Simulation summary

Task: estimate the DFT-r2SCAN result for Zr3Ni3Sb4 [I-43d].
Answer: density 8.28 g/cm³, energy above competing phases 16 meV/atom and cohesive energy 4.84 eV/atom

Task: estimate the r2SCAN+rVV10 result for RhPt3Sb8 [P2/m].
Answer: energy of formation -0.52 eV/atom

Task: estimate the DFT-r2SCAN result for ZrTi2Bi [P42/mmc].
Answer: energy of formation -0.17 eV/atom

Q: What does DFT-r2SCAN give for Ba5LaO6 [C2/m]?
A: The resistivity at 300 K of a square wire 8 nm wide in r2SCAN, with any correction for spin-orbit coupling is 86.6 μΩ cm, the Drude lifetime of the electrons at 300 K is 14.1 fs, the phonon-limited resistivity at 77 K by Ziman's formula in r2SCAN, with any correction for spin-orbit coupling is 5.88 μΩ cm, the plasma energy in r2SCAN is 2.70 eV, the rise of the phonon-limited resistivity with temperature at 300 K in r2SCAN, with any correction for spin-orbit coupling is 0.386 % per K and the ratio of the highest to the lowest resistivity by direction in r2SCAN, with any correction for spin-orbit coupling is 1.51.

Task: estimate the r2SCAN's bands fitted to HSE06's (with spin-orbit coupling) result for ScAlCO [R-3m] (temperature: 300, bands: hse06, carriers: electrons, doping: 19).
Answer: band gap of the bands used, in HSE06 with spin-orbit coupling 1.18 eV

Q: What does r2SCAN+rVV10 give for a (1 1 2)-oriented surface of tetragonal In7Cs2Sb [P-4m2]?
A: The surface energy is 0.49 J/m2.

Task: estimate the DFT-r2SCAN result for fcc Ca.
Answer: energy of formation 0.00 eV/atom

Task: estimate the DFT-r2SCAN result for monoclinic IrPdO4 [P2/m].
Answer: shear modulus 94 GPa and Young's modulus 245 GPa

Q: What does r2SCAN+rVV10 give for monoclinic Sr2GeO4 [P2_1/c]?
A: The net moment is 0.00 μB/atom.

Task: estimate the perturbation theory (r2SCAN) result for monoclinic CuLaTeS [P2_1/c].
Answer: electronic permittivity, as AMSET was given it 10.8

Task: estimate the a fit to the RPA's screening (on r2SCAN's bands) result for wolframite-type TaScO4.
Answer: inverse range of the screening 1.45 Å⁻¹

Q: What does DFT-HSE06 give for monoclinic Ga2InTe3 [C2/m]?
A: The calculated least direct gap is 1.63 eV.

Q: What does phonons alone in r2SCAN, at 300 K give for β-Nb2N?
A: The mean free path of electrons at 300 K in r2SCAN, with any correction for spin-orbit coupling is 5.1 nm and the phonon-limited resistivity at 300 K in r2SCAN, with any correction for spin-orbit coupling is 32.83 μΩ cm.

Task: estimate the HSE06+D3 result for trigonal Bi2Pb2Se5 [P-3m1].
Answer: calculated least direct gap 0.71 eV, density 8.23 g/cm³ and energy above competing phases 3 meV/atom

Task: estimate the DFT-HSE06 result for SrMg2N2 [P-3m1].
Answer: lattice thermal conductivity in its best direction at 300 K by the Boltzmann equation in HSE06 12.12 W/(m K)

Q: What does DFT-r2SCAN give for a (1 1 0)-oriented surface of orthorhombic InMg2AgSe4 [Pmn2_1]?
A: The ionization energy is 5.98 eV.

Q: What does PET-OMAD, anharmonic (SCPH), static frequency at 300 K, on a structure that the potential relaxed and DFT didn't give for orthorhombic Ag3PSe4 [Pmn2_1] (temperature: 300)?
A: The static frequency of the lowest optical mode at Γ at 300 K by SCPH in a learned potential is 19 cm⁻¹.

Task: estimate the a fit to the RPA's screening (on r2SCAN's bands) result for tetragonal AlK2F5 [P4/mmm].
Answer: inverse range of the screening 1.48 Å⁻¹

Task: estimate the DFT-r2SCAN result for tetragonal PdScLa [P4/nmm].
Answer: energy of formation -0.61 eV/atom

In the lab, Zr5Ge3 (P63/mcm) shows a resistivity of 166 μΩ cm.
Task: estimate the phonons alone in r2SCAN, at 300 K result for hexagonal Zr5Ge3 [P6_3/mcm].
Answer: mean free path of electrons at 300 K in r2SCAN, with any correction for spin-orbit coupling 6.3 nm and phonon-limited resistivity at 300 K 42.41 μΩ cm

Q: What does DFT-PBEsol give for trigonal Ti2CaN3 [P-3m1]?
A: The volume is 10.5 Å³/atom.

Task: estimate the the Boltzmann equation for a metal (on r2SCAN's electron-phonon coupling, with PBEsol's spin-orbit correction) result for tetragonal WTi2Ge2 [P4/mbm] (spin-orbit: if heavy).
Answer: phonon-limited resistivity at 300 K in r2SCAN, with any correction for spin-orbit coupling 65.34 μΩ cm, phonon-limited resistivity at 300 K along the best direction in r2SCAN, with any correction for spin-orbit coupling 59.85 μΩ cm, ratio of the highest to the lowest resistivity by direction in r2SCAN, with any correction for spin-orbit coupling 1.34, mean free path of electrons at 300 K in r2SCAN, with any correction for spin-orbit coupling 6.9 nm, Drude lifetime of the electrons at 300 K 18.8 fs and resistivity at 300 K of a square wire 8 nm wide in r2SCAN, with any correction for spin-orbit coupling 105.3 μΩ cm

Task: estimate the DFT-r2SCAN result for Sm2Fe15Al2N3 [R-3m].
Answer: bulk modulus 153 GPa

Q: What does Boltzmann equation in r2SCAN+rVV10 give for LiGe2Te3 [C2/m] (temperature: 300)?
A: The mean width of the phonons, as a share of their frequency, in r2SCAN with dispersion forces at 300 K is 11.7 %.

Q: What does r2SCAN+U with independent particles and HSE06's gap give for monoclinic Mn5O8 [C2/m] (gap: HSE06, wavelength: 589, thickness: 50)?
A: The spread of the onset of absorption between polarisations is 0.32 eV, the absorption coefficient at 589 nm is 0.00 per μm, the limiting solar efficiency of a film 50 nm thick is 6.0 % and the electronic permittivity by independent particles is 6.08.

Task: estimate the r2SCAN+U result for wolframite-type MoMnO4.
Answer: free path beyond which half of the heat is carried at 300 K by the Boltzmann equation in r2SCAN+U 11.5 nm, share of the heat-carrying phonons' scattering that is by four-phonon collisions at 300 K by the Boltzmann equation in r2SCAN+U 6.0 % and share of the lattice thermal conductivity in r2SCAN+U at 300 K that is left in grains of 50 nm 73.2 %

Q: What does Meep, on r2SCAN give for orthorhombic Zn2RhSc3 [Cmmm]?
A: The wire-grid extinction ratio at 193 nm is 14.3 dB and the wire-grid transmittance at 193 nm is 29 %.

Q: What does DFT-r2SCAN give for monoclinic Ti5HfN6 [C2/m]?
A: The net moment is 0.00 μB/atom.

Q: What does DFT-r2SCAN give for cubic Al4SmBa [F-43m]?
A: The volume is 22.9 Å³/atom.

Task: estimate the DFT-r2SCAN result for trigonal Sn2Sc6O [P-3m1].
Answer: width of the hyperbolic range of photon energy 0.00 eV, chroma C* 5, lightness L* 72, redness a* 0.00, yellowness b* 5 and least plasma energy over polarisations 1.98 eV

Q: What does DFT-r2SCAN give for C14 Mg2Y [P6_3/mmc]?
A: The shear modulus is 27 GPa and the Young's modulus is 67 GPa.

Task: estimate the DFT-r2SCAN result for a (1 1 0)-oriented surface of orthorhombic VRaSe3 [Cmc2_1].
Answer: surface energy 0.29 J/m2